Computed values

formula	case	functional	remark	min. P-Ta bond length (to surface) [angstrom]	longest adsorbate–surface P–Ta bond [angstrom]	perpendicular height above the outermost heavy atom of the adsorbate-free substrate [angstrom]
clean (110) surface of tantalum	P atom (bonded to 4 Ta of the surface) of reacted PH3 (split into P (on Ta) and 3 × H (on Ta)), surface coverage 0.81 nm⁻²	r2SCAN+rVV10	other products may be lower	2.43	2.93	1.7